Computed values

When LiRh3Ge6 (P-3m1) is calculated with r²SCAN, the redness a* less yellowness b* is 1.0.
We ran r²SCAN on Y6Sc7Te14 (R-3) (wavelength: 633, thickness: 10) and found that its redness a* less yellowness b* is 24.
We ran r²SCAN on CaNb4O8 (Cm) and found that its redness a* less yellowness b* is 0.0.
We ran r2SCAN+rVV10 on AuIn7Pt3Sn (R3m) and found that its redness a* less yellowness b* is 9.0.
We ran r2SCAN+rVV10 on AuIn3Pt2Sn3 (P3m1) and found that its redness a* less yellowness b* is 5.0.
We ran r²SCAN on ThCr2Si2-type As2LaNi2 and found that its redness a* less yellowness b* is 10.
When CaNd3Sc4Te8 (R3m) is calculated with r²SCAN, the redness a* less yellowness b* is 16.
When CNZr2 (P63/mmc) is calculated with r²SCAN, the redness a* less yellowness b* is 4.0.